Computed values

| compound | symmetry | case | functional | result |
|---|---|---|---|---|
| In7N2P3As2 | Cm, no. 8 | - | MACE-MPA-0+D3(BJ) (machine-learned potential) | bulk modulus 74 GPa |
| sodium tantalum sulfide (NaTaS3) | Cc, no. 9 | P = 2 GPa | DFT-r2SCAN | density 4.782 g/cm³; mean distance to the nearest neighbour 2.423 Å; shortest distance from Ta to another atom 2.219 Å |
| SrAl2TiO6 | R32 | at 1.5 GPa | DFT-r2SCAN | lattice constant a 5.181 Å; lattice constant c 12.89 Å; density 4.747 g/cm³; mean distance to the nearest neighbour 1.907 Å; shortest distance from Ti to its first shell of neighbours 1.911 Å; longest distance from Ti to its first shell of neighbours 1.911 Å |
| lead mercury sulfide (PbHgS2) | P-4m2, no. 115 | - | DFT-PBE | hole mass (harmonic mean over directions) 1.036 m_e |